{"compound": "Tl2HfI6", "space_group": "P21/c", "method": "HSE06", "calculated band gap Eg [eV]": 2.72}